Calculated properties

Task: estimate the WC result for YPt2In (space group Fm-3m).
Answer: N(E) within ~0.2 eV of EF 0.449 states/eV per atom and ⟨vF⟩ 8.342 10⁵ m/s

Q: What does BEEF-vdW give for trigonal Mo4NbRu (space group P3m1, #156)?
A: The N(E) within ~0.2 eV of EF is 0.839 states/eV per atom.

Task: estimate the r2SCAN result for tetragonal SiTi2 (space group I4/mcm, #140).
Answer: N(E) within ~0.2 eV of EF 0.444 states/eV per atom

Task: estimate the WC result for tetragonal HfInMg2Rh4 (space group P4/mmm, #123) (remark: doubtful: the average over energy may be far from the value at the Fermi level itself, and can even change the other way).
Answer: N(E) within ~0.2 eV of EF 0.215 states/eV per atom

Q: What does HSE06 give for Sr2Pt2Al (space group Immm)?
A: The N(E) within ~0.2 eV of EF is 0.300 states/eV per atom.

Q: What does HISS give for hexagonal PbSc3 (space group P63/mmc, #194)?
A: The N(E) within ~0.2 eV of EF is 1.178 states/eV per atom.

Q: What does r2SCAN-L give for hexagonal B4CaTi (space group P6/mmm, #191)?
A: The N(E) within ~0.2 eV of EF is 0.321 states/eV per atom.

Task: estimate the LDA result for ZrIrAgAl (space group F-43m).
Answer: N(E) within ~0.2 eV of EF 0.697 states/eV per atom and ⟨vF⟩ 3.568 10⁵ m/s

Task: estimate the LDA result for tetragonal Cu4YZn2 (space group I4/mmm, #139) (+2.25% biaxial strain in the (001) plane).
Answer: N(E) within ~0.2 eV of EF 0.448 states/eV per atom, strain-induced change in total energy 11.68 meV/atom and average of the two in-plane principal stresses (tension taken as positive) 5.875 GPa

Task: estimate the AM05 result for orthorhombic N4TiVW2 (space group Amm2, #38).
Answer: N(E) within ~0.2 eV of EF 0.309 states/eV per atom

Q: What does LDA give for monoclinic MgSn2 (space group C2/m, #12)?
A: The N(E) within ~0.2 eV of EF is 0.484 states/eV per atom and the ⟨vF⟩ is 11.20 10⁵ m/s.

Task: estimate the r2SCAN result for tetragonal Ag3GaSr (space group I4mm, #107).
Answer: N(E) within ~0.2 eV of EF 0.449 states/eV per atom, shear modulus (VRH average) 9.52 GPa, aggregate Young's modulus Y (VRH) 27.15 GPa, C11 97.31 GPa, C12 27.74 GPa and C13 58.03 GPa

Task: estimate the MS-PBEl result for TiTa2Ru3 (space group P4/mmm).
Answer: N(E) within ~0.2 eV of EF 0.896 states/eV per atom

Task: estimate the LDA (VWN) result for tetragonal CuPd2Sc (space group P4/mmm, #123).
Answer: N(E) within ~0.2 eV of EF 0.391 states/eV per atom and ⟨vF⟩ 2.529 10⁵ m/s

Q: What does r2SCAN give for Ag (+3% biaxial strain in the (111) plane, other dimensions held)?
A: The N(E) within ~0.2 eV of EF is 0.268 states/eV per atom, the ⟨vF⟩ is 14.51 10⁵ m/s, the directionally averaged bare plasma frequency is 9.119 eV, the ħω_p,ab is 9.084 eV, the free-carrier plasma energy in the c direction is 9.189 eV and the bulk resistivity × MFP, directional mean is 8.815 10⁻¹⁶ Ω m².
In experiments on unstrained Ag (Fm-3m), the plasma energy is 9.12 eV (Drude model), the plasma energy is 8.81 eV and the plasma energy is 9.1 eV (Drude model parameter).

Task: estimate the MS1 result for Y2ZnCo3 (space group R-3m) (remark: doubtful: it relaxed to a cell whose proportions differ from the given one's by over 8%).
Answer: N(E) within ~0.2 eV of EF 0.713 states/eV per atom, spin polarisation near the Fermi level -6.08 % and maximum site-projected spin moment 1.553 Bohr magnetons

Q: What does HSE03+SOC give for hexagonal AlCuY (space group P-62m, #189)?
A: The N(E) within ~0.2 eV of EF is 0.419 states/eV per atom.

Task: estimate the rev-vdW-DF2 result for Ti2Mo2GeSi (space group P4mm) (on the lattice of Ti2V2GeSi).
Answer: N(E) within ~0.2 eV of EF 0.599 states/eV per atom

Task: estimate the HISS result for V2AlC MAX phase (space group P63/mmc) (-1.5% biaxial strain in the (10-10) plane, other dimensions held).
Answer: N(E) within ~0.2 eV of EF 0.378 states/eV per atom, strain-induced change in total energy 7.971 meV/atom and average of the two in-plane principal stresses (tension taken as positive) -8.054 GPa

Task: estimate the r2SCAN+SOC result for HfW2AlN4 (space group P3m1) (on the lattice of NbW2AlN4).
Answer: N(E) within ~0.2 eV of EF 0.519 states/eV per atom

Task: estimate the rSCAN result for tetragonal LaSnZn (space group P4/nmm, #129) (on the lattice of MgLaSn).
Answer: N(E) within ~0.2 eV of EF 0.741 states/eV per atom

Task: estimate the PBEsol result for cubic CoInNiSc (space group F-43m, #216) (on the lattice of ScIrCoIn).
Answer: N(E) within ~0.2 eV of EF 0.581 states/eV per atom, ⟨vF⟩ 3.787 10⁵ m/s, spin polarisation near the Fermi level 1.05 % and maximum site-projected spin moment 0.851 Bohr magnetons

Q: What does BEEF-vdW give for GaBNAs (space group Pmc21)?
A: The N(E) within ~0.2 eV of EF is 0.072 states/eV per atom.

Q: What does v2-sregTM give for SnPbSi (space group P3m1)?
A: The N(E) within ~0.2 eV of EF is 0.148 states/eV per atom.